| formula | system | functional | remark | result |
|---|---|---|---|---|
| dehydroxylated α-quartz SiO2(0001) with a siloxane-bridge termination | band of the antisymmetric deformation of CH3 bonded to N (4 modes per cell) at the reacting site after the step SiMe3(NMe2) → SiMe3* + NMe2*, cell area 1.4 nm² | r2SCAN+rVV10 | not checked against measurements; the product may have lower forms | infrared intensity (per cell, field normal to the surface) 11 km/mol |
| β-Si3N4(0001) with 6.0 NH2 and 6.0 NH per nm² | band of the wag of NH2 bonded to Hf (mixed with the torsion of NH2 bonded to Hf; the lower in wavenumber of 2 such; one mode per cell) at the reacting site after the step N-Hf(NH2)(NMe2)2* + NH3 → N-Hf(NH2)2(NMe2)* + HNMe2 (earlier: Hf(NMe2)4 binds at N-H and loses NMe2 as HNMe2, then NH3 replaces the grafted group's NMe2 with NH2, releasing HNMe2), 1.5 nm² cell | r2SCAN+rVV10 | not checked against measurements; the product may have lower forms; less sure, as it couples to atoms that were held | infrared intensity (per cell, field normal to the surface) 1.7 km/mol |
| H-terminated Si(100)-(2×1) (one H per dimer atom) | band of the C-C stretch of CH3 bonded to C (mixed with the C-C stretch of CH2 bonded to C and Si; one mode per cell) at the reacting site after the step Si-H* + Si(nPr)Cl3 → Si-Si(nPr)Cl2* + HCl, cell area 1.2 nm² | r2SCAN+rVV10 | not checked against measurements; the product may have lower forms | infrared intensity (per cell, field normal to the surface) 0.2 km/mol |
| adsorbate-free Mo(110) | band of the in-plane vibration of H bonded to three Mo (mixed with the up-and-down vibration of H bonded to three Mo; the higher in wavenumber of 2 such; one mode per cell) at the reacting site before the step Br* + H* → HBr (earlier: HBr dissociates at a bond to H), cell area 1.1 nm² | rev-vdW-DF2 | not checked against measurements | infrared intensity (per cell, field normal to the surface) 0.5 km/mol |
| (0001)-oriented α-Al2O3 with a hydroxylated surface (15.3 bridging OH sites/nm²) | band of the rock of CH3 bonded to Si (the 2nd highest in wavenumber of 3 such; 2 modes per cell) at the reacting site before the step O-SiMe3* + TiCl4 → O-TiCl3* + SiMe3Cl (earlier: SiMe3(NMe2) binds at O-H and loses NMe2 as HNMe2), cell area 1.4 nm² | DFT (PBEsol) | not checked against measurements | infrared intensity (per cell, field normal to the surface) 4.5 km/mol |
| bare Ir(111) | band of the C-H stretch of CH3 bonded to O (the 3rd highest in wavenumber of 3 such; one mode per cell) at the reacting site before the step OMe* + H* → MeOH (earlier: MeOH dissociates at a bond to H), 1.0 nm² cell | r2SCAN+rVV10 | not checked against measurements | infrared intensity (per cell, field normal to the surface) 0.8 km/mol |
| bare m-HfO2(-111) | band of the symmetric Si-C stretch of CH3 bonded to Si (one mode per cell) at the reacting site after the step SiMe3Cl → SiMe3* + Cl*, cell area 1.3 nm² | DFT (PBEsol) | not checked against measurements; the product may have lower forms | infrared intensity (per cell, field normal to the surface) 0.5 km/mol |
| amorphous InGaZnO4 with 6.9 OH/nm² | band of the rock of CH3 bonded to Sn (the lower in wavenumber of 2 such; 2 modes per cell) at the reacting site after the step O-SnMe3* + H2O → O-SnMe2(OH)* + CH4 (earlier: SnMe4 binds at O-H and loses Me as CH4), cell area 1.2 nm² | DFT (PBEsol) | not checked against measurements; one small patch, and a learned potential made the glass; another conformer than in r2SCAN+rVV10; the product may have lower forms; rough, from few k-points | infrared intensity (per cell, summed over both in-plane directions) 67 km/mol |
| GaN(10-10), with one NH2 on each top Ga and one H on each top N | band of the scissor of NH2 bonded to Ga (one mode per cell) at the reacting site after the step N-H* + SiMe3(NMe2) → N-SiMe3* + HNMe2, 1.0 nm² cell | DFT (PBEsol) | not checked against measurements; another conformer than in r2SCAN+rVV10; the product may have lower forms; rough, from few k-points | infrared intensity (per cell, summed over both in-plane directions) 0.2 km/mol |
| bare Ru(0001) | band of the bend of CH bonded to two C and Ru (mixed with the C-C stretch of CH bonded to two C and Ru; bend of CH bonded to two C and two Ru; the 3rd highest in wavenumber of 6 such; 2 modes per cell) at the reacting site before the step C5H5* → C5H4* + H* (earlier: Cp is adsorbed alone), 1.0 nm² cell | DFT (PBEsol) | not checked against measurements | infrared intensity (per cell, field normal to the surface) 0.5 km/mol |
| adsorbate-free Rh(111) | band of the Hf-Cl stretch of Cl bonded to Hf (one mode per cell) at the reacting site after the step HfCl4 → HfCl3* + Cl*, cell area 1.0 nm² | DFT (PBEsol) | not checked against measurements; the product may have lower forms | infrared intensity (per cell, field normal to the surface) 21 km/mol |